clean monoclinic ZrO2(-111) surface, C atom (in C9H24HfN3; bonded to 2 H, N and C; one of 3 alike) of the adsorbed product of the step Hf(NEtMe)4 → Hf(NEtMe)3* + NEtMe*, at a coverage of 0.75/nm² by HSE06 ΔSCF on r2SCAN+rVV10 geometries (remark: its lab check passed, but had no case like this; the product may have lower forms) => core-level C 1s binding energy (from the vacuum level of the adsorbate-free surface, calibrated to one measured line) 290.77 eV
amorphous InGaZnO4 with 6.9 OH per nm², C atom (bonded to 3 H and C; one of 3 alike) of intact adsorbed InEt3, coverage 0.86 per nm² by HSE06 ΔSCF on r2SCAN+rVV10 geometries (remark: its lab check passed, but had no case like this; one small patch, and a learned potential made the glass; the surface is metastable, as it has a lower form) => core-level C 1s binding energy (from the vacuum level of the adsorbate-free surface, calibrated to one measured line) 289.27 eV
pristine molybdenum (110) substrate, C atom (in C10H24MoN3; bonded to N and 3 C; one of 2 alike) of reacted Mo(NtBu)2(NMe2)2 (split into C10H24MoN3 (on Mo) and C2H6N (on Mo)), at a coverage of 0.65/nm² by PBEsol ΔSCF on r2SCAN+rVV10 geometries (remark: its lab check passed, but had no case like this; other products may be lower) => core-level C 1s binding energy (from the Fermi level, calibrated to one measured line) 286.22 eV
pristine TiN (100) facet, C atom (bonded to H, C and N, and to Ti of the surface; one of 2 alike) of intact adsorbed pyridine, at a coverage of 0.86/nm² by r2SCAN ΔSCF on r2SCAN+rVV10 geometries (remark: its lab check passed, but had no case like this) => core-level C 1s binding energy (from the Fermi level, calibrated to one measured line) 285.08 eV
OH-terminated α-quartz SiO2(0001) with 9.7 OH nm⁻² as geminal silanols, C atom (in C11H25HfN3; bonded to H, 2 C and Hf; one of 5 alike) of reacted HfCp(NMe2)3 (turned into C11H25HfN3 (with H2 from the slab, on O)), at a coverage of 0.70/nm² by r2SCAN ΔSCF on r2SCAN+rVV10 geometries (remark: its lab check passed, but had no case like this; other products may be lower) => core-level C 1s binding energy (from the vacuum level of the adsorbate-free surface, calibrated to one measured line) 290.97 eV
Ru(0001), with a quarter layer of O in hcp hollows (2×2), C atom (bonded to 2 H and 2 C; one of 2 alike) of intact adsorbed BuSH, coverage 0.99 per nm² by PBEsol ΔSCF on r2SCAN+rVV10 geometries (remark: its lab check passed, but had no case like this; the hole is probably overscreened in this small cell) => core-level C 1s binding energy (from the Fermi level, calibrated to one measured line) 284.72 eV
clean α-Al2O3(0001) slab, C atom (bonded to H, 2 C and Mg; C-C 1.40 to 1.45 Å, C-Mg 2.50 Å) of intact adsorbed MgCp2, at a coverage of 0.73/nm² by HSE06 ΔSCF on r2SCAN+rVV10 geometries (remark: its lab check passed, but had no case like this; partly dissociated, with a bond stretched by over 18%) => core-level C 1s binding energy (from the vacuum level of the adsorbate-free surface, calibrated to one measured line) 288.84 eV
gaseous isopropoxodimethylaluminium (AlMe2(OiPr)), C atom (bonded to 3 H and Al; one of 2 alike), one molecule in free space by HSE06 ΔSCF on r2SCAN+rVV10 geometries (remark: its lab check passed, but lacked some of these elements) => core-level C 1s binding energy (from the vacuum level, calibrated to one measured line) 289.57 eV, core-level C 1s binding-energy shift (relative to C bonded to 4 H in gaseous CH4) -1.27 eV
clean β-Si3N4(0001) surface, C atom (in C9H24HfN3; bonded to 3 H, N and Hf) of the adsorbed product of the step Hf(NEtMe)4 → Hf(NEtMe)3* + NEtMe*, at a coverage of 0.67/nm² by r2SCAN ΔSCF on r2SCAN+rVV10 geometries (remark: its lab check passed, but had no case like this; the surface is metastable, as it has a lower form; the product may have lower forms) => core-level C 1s binding energy (from the vacuum level of the adsorbate-free surface, calibrated to one measured line) 292.68 eV
am-HfO2 with a surface OH concentration of 6.7 per nm², C atom (bonded to H, C and N; 0.5 Å below the adsorbate-free surface's top heavy atom) of intact adsorbed imidazole, at a coverage of 0.84/nm² by HSE06 ΔSCF on r2SCAN+rVV10 geometries (remark: its lab check passed, but had no case like this; one small patch, and a learned potential made the glass) => core-level C 1s binding energy (from the vacuum level of the adsorbate-free surface, calibrated to one measured line) 290.60 eV
bare Ir(111), C atom (in C3H9Si; bonded to 3 H and Si; one of 3 alike) of reacted SiHMe3 (split into C3H9Si (on Ir) and H (on Ir)), coverage 0.98 per nm² by r2SCAN ΔSCF on r2SCAN+rVV10 geometries (remark: its lab check passed, but had no case like this; other products may be lower) => core-level C 1s binding energy (from the Fermi level, calibrated to one measured line) 282.96 eV
pristine rhodium (111) substrate, C atom (in C6H18N3Sn; bonded to 3 H and N; one of 6 alike) of reacted Sn(NMe2)4 (split into C6H18N3Sn (on Rh) and C2H6N (on Rh)), at a coverage of 1.01/nm² by PBEsol ΔSCF on r2SCAN+rVV10 geometries (remark: its lab check passed, but had no case like this; other products may be lower) => core-level C 1s binding energy (from the Fermi level, calibrated to one measured line) 285.07 eV